Calculations on Cs2Mg2W3O12 in #198 with r2SCAN meta-GGA yield a ΔE_f of -2.56 eV atom⁻¹.
With HSE06 hybrid DFT, we obtain for Si7C5 in #26 a magnetization M of 0.00 μ_B/atom.
Calculations on Cs3Mg2ZnAs3 in #12 with r2SCAN+rVV10 yield a D_calc of 4.66 g/cm^3, an energy above the convex hull of competing phases of 8 meV/atom and an E_coh per atom of 2.62 eV atom⁻¹.
Calculations on the (103) facet of La4Ru in #141 with r2SCAN meta-GGA yield a surface formation energy of 0.76 J m⁻².